r2SCAN meta-GGA gives Ca1 Ge1 P2 S6 (space group P21, #4) an electronic permittivity of 6.17.
r2SCAN meta-GGA gives Li1 P1 Sn1 (space group R3m, #160) an electronic permittivity of 8.52, a lowest optical vibration of 193 cm⁻¹, a highest vibration at Γ, with the longitudinal shift of 363 cm⁻¹ and a frequency of Li in step with its own copies of 255 cm⁻¹.